## bare Cu(111) as against amorphous Ta2O5 with 4.7 × 10¹⁴ OH/cm², initial uptake of HfCl4 after the inhibitor bis(dimethylamino)dimethylsilane (100 Pa; a layer with a one-molecule gap in each cell wherever it stays), precursor at 10 Pa
transition-state theory on optB88-vdW//r²SCAN+rVV10 (no better than guessing on published processes) results
remark: r2SCAN+rVV10 missed its lab check on sticking probabilities; first steps on ideal surfaces, not a film's selectivity; one patch of a glass that a learned potential made; the limits are for a further step that takes 1 s or no time; the slab has a lower form; this approach missed its lab check on selectivity
lower bound on the uptake rate on Cu(111) relative to that on Ta2O5 at 150 °C, as log10: -7.8
lower bound on the uptake rate on Cu(111) relative to that on Ta2O5 at 250 °C, as log10: -8.7
upper end of the range of log10(rate on Cu(111) / rate on Ta2O5) for uptake at 150 °C: 0.2
upper end of the range of log10(rate on Cu(111) / rate on Ta2O5) for uptake at 250 °C: 0.8